DD-r2SCAN predicts that migration of the carbon interstitial in monoclinic ZrO2 (P2_1/c) (path: the lowest for long-range travel within one plane, charge -2) (remark: not checked against measurements) has a lowest principal value of the migration dipole tensor, P_saddle − ⟨P_ground⟩ with the ground state averaged over its orientations (positive when it dilates the lattice) of -6.7 eV, a middle eigenvalue of ΔP = P_saddle − ⟨P_ground state⟩, with ⟨ ⟩ the average over orientations (positive for lattice expansion) of 1.0 eV and a largest principal value of the saddle-point elastic dipole tensor relative to the orientationally averaged ground-state dipole tensor (positive for lattice expansion) of 9.7 eV.
PBE0-D3(BJ) on r2SCAN+rVV10 geometries predicts that the reaction Y-O + HF → Y-F + H-O of one molecule with one Y-O bond in glassy Y2O3 (at one representative 2.21 Å Y–O bond, attacked Y coordinated by 6 O, leaving O by 4 Y at 94°, 106° and 132° to that bond) (remark: a learned potential made the glass) has a calculated Γ-point band gap of the cell before the molecule is introduced of 6.05 eV.
transition-state theory on r2SCAN+rVV10 gives the reaction O-H* + HfCpCl3 → O-Hf(C5H5)Cl2* + HCl (HfCpCl3 = trichloro(cyclopentadienyl)hafnium) at a full inhibitor layer of bis(dimethylamino)dimethylsilane (bound by SiMe2(NMe2)2 + H* → SiC4H12N* + C2H7N; 2.1 per nm²), less one molecule per cell, on amorphous SiO2 with 4.1 OH/nm² (1.45 nm² supercell, gas pressure 10 Pa) (remark: not checked against measurements; one patch of a glass that a learned potential made; the reference layer relaxed to a lower form; the slab has a lower form; with estimated vibrations) a log10 k_des (k_des in s⁻¹) for the gaseous product at 250 °C of 12.4 and a log10 of the probability of reaction per gas-surface collision at 250 °C of -5.3.
ωB97M-V//ωB97X-D3(BJ) predicts that the gas-phase dissociative ionization e⁻ + AlMePh → AlPh + CH3⁺ + 2 e⁻ (remark: not checked against measurements) has a thermochemical threshold E_th(0 K) of 11.51 eV.
rev-vdW-DF2 predicts that the reaction acac* + HI* → Hacac* + I* on Rh(111) (Hacac: acetylacetone (enol), acac: acetylacetonate) (remark: not checked against measurements) has a ΔE of reaction with adsorbates at infinite separation of -1.92 eV.
a collision-limit estimate on PBE0-D3(BJ) predicts that the gas-phase reaction TiMe4 → TiMe3 + Me (remark: not checked against measurements) has a maximum possible log10 k∞ at 200 °C, k∞ in s⁻¹ of -9.5, a maximum possible log10 k∞ at 300 °C, k∞ in s⁻¹ of -4.6 and a maximum possible log10 k∞ at 400 °C, k∞ in s⁻¹ of -1.2.
rev-vdW-DF2 predicts that SiHF adsorbed on the Si-terminated (10-11) surface of hexagonal MoSi2 (remark: this method missed its lab check) has a ΔE_f (vs. HF(g), SiH4(g), H2(g)) of -1.94 eV.
HSE06 ΔSCF on r2SCAN geometries predicts that a Ga atom (neighbours O at 1.85, 1.91 and 1.96 Å; H at 1.54 Å; nearest metal Zn at 3.19 Å; 1.54 Å from the defect) at interstitial H (charge -1; as H on metal; nearest metals Ga at 1.5 Å, Ga at 3.6 Å, Ga at 3.6 Å and Zn at 3.9 Å) in amorphous InGaZnO4 of low density (4.75 g/cm³) (remark: not checked against measurements; a learned potential made the glass; usually not the lowest form at this charge; without the cell's charged background, about 0.2 eV higher per unit of positive charge) has a Ga 2p core-level binding energy shift relative to the Ga average in the defect-free film of -0.13 eV.
harmonic transition-state theory on r2SCAN+rVV10//rev-vdW-DF2 gives the reaction TiCpCl2* → TiCl2* + (Cp)* on N/Ti-terminated TiN(100) (remark: the same calculation in rev-vdW-DF2 missed its lab check on barriers; DFT didn't follow the whole path) a log10 of the forward rate constant in s⁻¹ at 200 °C of 1.7, a log10 of the forward rate constant in s⁻¹ at 300 °C of 3.8, a log10 of the forward rate constant in s⁻¹ at 400 °C of 5.3 and a log10 of the backward rate constant in site⁻¹ s⁻¹ at 300 °C and unit coverages of 11.0.
HSE06 predicts that a Vac_Ge center in rutile GeO2 (P4_2/mnm) (charge -2, spin 1, about Ci symmetry, nucleus: O with 2 Ge at 1.77 to 1.78 Å, 2.77 Å from the atom with the most spin, mean of 2 alike) (remark: the sign means little, as η is near 1) has a C_Q(¹⁷O) of -6.88 MHz and an EFG asymmetry parameter η of 0.94.
PBE0-D3(BJ)//ωB97X-D3(BJ) gives the removal of one chlorine atom from an isolated GeCl3I molecule to leave GeCl2I (remark: not checked against measurements) an energy required to break the bond at T = 0 K of 3.60 eV.
RPBE//rev-vdW-DF2 predicts that the reaction CH3CH(CH3)CH3* → CH3C(CH3)CH3* + H* on Ru(0001) has an apparent activation energy relative to the gas-phase reactant of 1.52 eV.